DFT results

r²SCAN+rVV10 run on SiO₂(101) surface (α-cristobalite) bearing 4.9 OH/nm² as single silanols, reaction O-AlMe2* + H2O + H2O → O-AlMe(OH)* + CH4 + H2O (co-reactant's ligand exchange; following O-H* + AlMe3 → O-AlMe2* + CH4; the grafted Al is bonded to one O and one OH of the surface), lateral cell area of 1.63 nm² (remark: not checked against measurements; other bonds change too) finished: pre-reaction co-adsorption energy of both molecules, negative for binding = -1.53 eV